Computed values

Compound  Symmetry  Case  Method  Dopant donor level below the CBM (HSE06) [eV]  HSE06 acceptor ionisation energy of the defect, measured from the top of the valence band [eV]  HSE06-calculated depth ΔE of the deepest defect level from the closer of E<sub>c</sub> and E<sub>v</sub> [eV]
Ga<sub>2</sub>CaSiO<sub>6</sub>  P2<sub>1</sub>/c, no. 14  F dopant on an O site  the study of a defect in HSE06 (on r2SCAN's structures)  0.70  4.65  0.70